DFT results

Compound	Case	Method	Result
initial complex of TaHI4 with BH3 on the gas-phase ligand-exchange pathway to TaH2I3 + BH2I	singlet spin state	ωB97X-D3(BJ)	Ta-I bond length (bond that breaks during the reaction) 2.64 Å; Mayer bond order for the tantalum–iodine bond that undergoes cleavage in the reaction 1.25; B-H bond length (bond that breaks during the reaction) 1.26 Å; Mayer bond order for the boron–hydrogen bond that undergoes cleavage in the reaction 0.58; d(Ta–H) for the bond formed by the reaction 1.99 Å; bond order (Mayer) of the Ta–H bond formed on going from reactants to products 0.33
transition state for gas-phase ligand exchange between TaI5 and TiCl4 to give TaClI4 and TiCl3I	S = 0 pathway, step 2 of 2	ωB97X-D3(BJ)	Ta-I bond length (bond that breaks during the reaction) 2.86 Å; Mayer bond order for the tantalum–iodine bond that undergoes cleavage in the reaction 0.64; Ti-Cl bond length (bond that breaks during the reaction) 3.62 Å; Mayer bond order for the titanium–chlorine bond that undergoes cleavage in the reaction 0.03; d(Ta–Cl) for the bond formed by the reaction 2.32 Å; bond order (Mayer) of the Ta–Cl bond formed on going from reactants to products 1.16